First-principles data

Crystal	Symmetry	Functional	Remark	Result
AgCa4Sr3	No. 123	r²SCAN	-	net moment 0.00 μB/atom
CuAu3Al	C2/m	r²SCAN	-	mean Bader basin volume (Cu) 11.4 Å³; mean Bader basin volume (Au) 20.7 Å³; mean Bader basin volume (Al) 6.9 Å³
IrCoSr2	No. 160	r2SCAN+rVV10	metallic, and in good metals electrons carry most of the heat	bulk over shear modulus 2.41; longitudinal sound speed 3.11 km/s; transverse sound speed 1.61 km/s; mean sound speed 1.80 km/s; Debye temperature 172 K; minimum lattice thermal conductivity 0.36 W/(m K)
Y2Mg3Ni2	Cmmm	r²SCAN	-	shear modulus 27.7 GPa; Young's modulus 71.2 GPa; Poisson ratio 0.29; density 4.06 g/cm³; hydrostatic bulk modulus 55.2 GPa; universal anisotropy index 1.4
GdTe	Fm-3m	r2SCAN+rVV10	-	band centre from the Fermi level (filled shells, Te 5p) -4.43 eV
C8H16N2O2	No. 14	r2SCAN+rVV10	-	electrons per atom (filled shells, N 2p) 3.6; band centre from the valence band top (filled shells, N 2p) -6.34 eV
Ga2Y4O9	No. 60	HSE	-	computed band gap 5.21 eV
NiLa4LiO8	No. 65	r2SCAN+U	-	electron density of states mass 17 m_e; effective density of conduction states at 300 K 1.7e+21 per cm³; distance to the next conduction band of its spin 0.48 eV; hole mass 4.0 m_e; hole density of states mass 6.4 m_e; effective density of valence states at 300 K 4e+20 per cm³
ordered RhSb0.5As0.5	No. 26	r²SCAN	-	nearest neighbours (Rh–As) 2.37 Å; nearest neighbours (Rh–Sb) 2.62 Å
MoSr3N4	No. 15	r²SCAN	-	electron density of states mass 1.2 m_e; effective density of conduction states at 300 K 3.2e+19 per cm³; distance to the next conduction band 0.33 eV; hole mass 14 m_e; hole density of states mass 12 m_e; effective density of valence states at 300 K 1e+21 per cm³
Ag2BaSiTeSe3	No. 1	r2SCAN+rVV10	-	mean Bader basin volume (Ag) 22.4 Å³; mean Bader basin volume (Ba) 27.5 Å³; mean Bader basin volume (Si) 9.8 Å³; mean Bader basin volume (Te) 37.7 Å³; mean Bader basin volume (Se) 32.4 Å³
ZrNpBa2O6	No. 12	r²SCAN	-	distance to the next valence band of its spin 0.00 eV
W3O8	No. 65	r2SCAN+U	-	elastic constant (C11) 488 GPa; elastic constant (C12) 226 GPa; elastic constant (C13) 42.4 GPa; elastic constant (C22) 607 GPa; elastic constant (C23) 57.2 GPa; elastic constant (C33) 888 GPa
ordered Ba0.5Sr0.5Ag	No. 38	r²SCAN	-	states at the Fermi level per eV per atom of its element (Ba 5d) 0.97; states at the Fermi level per eV per atom of its element (Sr 4d) 0.72; states at the Fermi level per eV per atom of its element (Ag 4d) 0.027
MgMnSiO4	Pnma	r2SCAN+U	-	elastic constant (C11) 174 GPa; elastic constant (C12) 89.7 GPa; elastic constant (C13) 74.5 GPa; elastic constant (C22) 228 GPa; elastic constant (C23) 83.7 GPa; elastic constant (C33) 284 GPa
CuCaKH4	No. 11	r2SCAN shifted to the HSE06 gap	-	onset of direct absorption at 1 per μm 3.85 eV; computed onset above band gap 0.07 eV; onset of direct absorption at 10 per μm 4.20 eV; direct absorption at 589 nm 0.00 per μm; efficiency of an ideal solar cell 0.5 μm thick by direct absorption 0.1 %
Pt2IrLa3	No. 12	r²SCAN	-	unscreened plasma energy of free electrons 4.29 eV; least unscreened plasma energy over polarisations 3.45 eV; lowest plasmon 10.37 eV; sunlight absorbed by an opaque piece 50 %; daylight through a 10 nm film 42 %; width of hyperbolic range 0.00 eV
ZnPt8Rh2	No. 12	r²SCAN	-	electrons per atom (filled shells, Rh 4d) 8.2; band centre from the Fermi level (filled shells, Rh 4d) -2.70 eV; electrons per atom (filled shells, Pt 5d) 9.0; band centre from the Fermi level (filled shells, Pt 5d) -3.52 eV; electrons per atom (filled shells, Zn 3d) 10; band centre from the Fermi level (filled shells, Zn 3d) -7.24 eV
Pt6Ga8Si	R-3	r²SCAN	-	energy of formation -0.61 eV/atom
Au2Cs4HBr	No. 10	r2SCAN+SOC	-	valence spin splitting 0.00 meV; valence spin splitting coefficient α 0.00 eV Å; conduction spin splitting 0.00 meV; conduction spin splitting coefficient α 0.00 eV Å
Al2Ag2CuCa	No. 65	r²SCAN	-	field gradient Vzz (Ca) -1.02 ×10²¹ V/m²; field gradient's asymmetry (Ca) 0.86; quadrupole coupling size (Ca) 1.00 MHz; highest NQR line (Ca) 0.198 MHz; field gradient Vzz (Cu) 0.33 ×10²¹ V/m²; field gradient's asymmetry (Cu) 0.84
PbMgK2	No. 63	r²SCAN	-	mean Bader charge (K) 0.72 e; mean Bader charge (Mg) 0.98 e; mean Bader charge (Pb) -2.42 e
UCsTe6	No. 62	r2SCAN+rVV10	-	energy above hull 0.0 meV/atom; cohesive energy 3.44 eV/atom; density 6.39 g/cm³; formation energy with spin-orbit coupling -0.712 eV/atom
Pd9AuGa2	P4/mmm	r²SCAN	-	energy of formation -0.33 eV/atom